DFT results

* Si(100) 2×1 with both atoms of every dimer bearing one F, etch step (*Si)2(*SiF)Si• + PF5(g) → (*Si)2(*SiF)SiF + PF4(g) (the dangling bond taking F from PF5), lateral cell area of 1.18 nm²: rev-vdW-DF2//r²SCAN+rVV10 (remark: r2SCAN+rVV10 missed its lab check on barriers; includes a rearrangement after desorption; its electronic state is in doubt; semilocal DFT tends to lower or remove radicals' barriers; the path was followed in a higher electronic state) highest overall barrier between any state and a later state, with the desorption step counted 0.59 eV
* inward diffusive transport of hydrogen at the stepped (321)-oriented Mo surface, adsorbed hydrogen at 14.4 atoms per nm² (8 per cell), only the most loosely bound atom leaving the adlayer, from its most favorable surface site to its most favorable site at most 2.15 Å below the surface: RPBE on rescaled rev-vdW-DF2 geometries (remark: not checked against measurements) overall classical barrier height (ZPE excluded) 0.80 eV
* fluorine-terminated m-ZrO2(-111) with a F surface density of 18.0 nm⁻², ligand transfer F* + HBr → Br* + HF, which hands Br to a top Zr atom (originally bonded to 5 F and 3 O), lateral cell area of 1.33 nm²: HSE06-D3(BJ)//r²SCAN+rVV10 (remark: r2SCAN+rVV10 missed its lab check on barriers; a higher saddle may lie on the way; no saddle was found; the ligand ends on another atom; the starting site has a lower form; the surface is metastable, as it has a lower form) highest overall barrier between any state and a later state, with the desorption step counted 0.53 eV
* uncovered amorphous HfO2 surface, etch step *OH + *OH → *O + H2O(g) (H2O forming from OH and a neighbouring OH; once the site has reacted with 2 HF), lateral cell area of 1.19 nm²: r²SCAN+rVV10 (remark: not checked against measurements; a better way to the gas may need less; one patch of a glass that a learned potential made; the initial surface may have a lower form) highest overall barrier between any state and a later state, with the desorption step counted 2.17 eV
* AlN(10-10) fully covered by OH on the top Al sites and H on the top N sites, one per site, reaction O-H* + Hf(NMe2)4 → O-Hf(NMe2)3* + HNMe2 (first ligand exchange), 0.93 nm² slab cell: RPBE//r²SCAN+rVV10 (remark: r2SCAN+rVV10 missed its lab check on barriers; no saddle was found; the barrier from the intact adsorbed state is unknown) energetic span δE, max(Ej − Ei) with state j after state i, desorption included 0.00 eV
* NH2/NH-terminated β-Si3N4(0001) (6.0 NH2 nm⁻², 6.0 NH nm⁻²), reaction N-H* + Sn(NMe2)4 → N-Sn(NMe2)3* + HNMe2 (first ligand exchange), 1.50 nm² slab cell: ωB97M-V//r²SCAN+rVV10 (remark: r2SCAN+rVV10 missed its lab check on barriers; a higher saddle may lie on the way; includes a rearrangement after desorption) energetic span δE, max(Ej − Ei) with state j after state i, desorption included 1.19 eV
* outward diffusion of O at the Al/Ir-terminated IrAl(110) surface, 2.0 O atoms/nm², from its most stable site up to 2.15 Å deep to that on the surface: RPBE on rescaled rev-vdW-DF2 geometries (remark: not checked against measurements) overall classical barrier height (ZPE excluded) 0.18 eV
* penetration of atomic oxygen into the silicon-terminated (111) surface of CoSi2, 2.0 O/nm², most stable site at depth ≤ 2.58 Å → most stable site at 2.58–5.16 Å depth: r²SCAN+rVV10 on rescaled rev-vdW-DF2 geometries (remark: not checked against measurements; the thin clean slab is slightly more stable with its upper planes slid) overall classical barrier height (ZPE excluded) 0.84 eV
* inward diffusion of H at the Al-terminated RuAl(100) surface, 1.4 H atoms/nm², from its most stable site up to 2.15 Å deep to that 2.15 to 4.3 Å deep: rev-vdW-DF2 (remark: not checked against measurements; has an imaginary mode, so a lower structure may lie near) overall classical barrier height (ZPE excluded) 0.18 eV, change in the energy barrier on including zero-point energy 0.05 eV, preexponential factor A at 300 °C 1.7e+11 s⁻¹
* outward diffusion of O at the Al/Sc-terminated Al3Sc(111) surface, the most weakly bound atom of an adsorbed layer of 10.3 O atoms/nm² (9 per cell), with the others left on the surface, from its most stable site 2.15 to 4.3 Å deep to that up to 2.15 Å deep: rev-vdW-DF2 (remark: not checked against measurements; the layer reconstructs the surface, and other reconstructions may be lower; a lower minimum on the inner side makes the barrier from there higher) overall classical barrier height (ZPE excluded) 0.35 eV, change in the energy barrier on including zero-point energy -0.03 eV, preexponential factor A at 300 °C 9.2e+12 s⁻¹
* α-quartz SiO2(0001) with 9.7 geminal silanols per nm², etch step (*O)Si(OH)3 + H2O(g) → *OH + Si(OH)4(g) (H2O breaking the last Si-O back bond; once the site has reacted with 1 H2O), 1.44 nm² cell: rev-vdW-DF2//r²SCAN+rVV10 (remark: r2SCAN+rVV10 missed its lab check on barriers; a better way to the gas may need less; a higher saddle may lie on the way) maximum energy increase from any state to any later state along the reaction path, counting desorption 1.68 eV
* penetration of atomic oxygen into the aluminum-terminated (110) surface of Al3Ti, O areal density 1.4 nm⁻², initial state: most stable surface site, final state: most stable subsurface site no deeper than 2.15 Å: rev-vdW-DF2 (remark: not checked against measurements) overall classical barrier height (ZPE excluded) 1.66 eV, change in the energy barrier on including zero-point energy -0.02 eV, preexponential factor A at 300 °C 6.2e+12 s⁻¹
* Cl-covered Si(001)-2×1, reaction Ge2H6(g) + Cl* → GeH3* + GeH3Cl(g) (exchange with a surface group; the two bonds swap partners) at a surface Ge atom next to Si, 2.36 nm² cell: ωB97M-V//r²SCAN+rVV10 (remark: not checked against measurements; a lower path may exist; includes a rearrangement after desorption) energetic span δE, max(Ej − Ei) with state j after state i, desorption included 2.13 eV
* inward migration of atomic nitrogen at the (110) surface of tungsten, adsorbed nitrogen at 5.3 atoms per nm² (3 per cell), only the most loosely bound atom leaving the adlayer, from its most favorable surface site to its most favorable site at most 2.15 Å below the surface: rev-vdW-DF2 (remark: not checked against measurements) overall classical barrier height (ZPE excluded) 2.67 eV, change in the energy barrier on including zero-point energy 0 eV, preexponential factor A at 300 °C 2.1e+12 s⁻¹
* outward diffusion of H at the Al-terminated Al3Ta(110) surface, the most weakly bound atom of an adsorbed layer of 10.0 H atoms/nm² (7 per cell), with the others left on the surface, from its most stable site up to 2.15 Å deep to that on the surface: BEEF-vdW on rescaled rev-vdW-DF2 geometries (remark: not checked against measurements) overall classical barrier height (ZPE excluded) 0.21 eV
* inward N diffusion at Al-terminated θ-CuAl2(001), N areal density 1.4 nm⁻², initial state: most stable surface site, final state: most stable subsurface site no deeper than 2.15 Å: RPBE on rescaled rev-vdW-DF2 geometries (remark: not checked against measurements) overall classical barrier height (ZPE excluded) 1.64 eV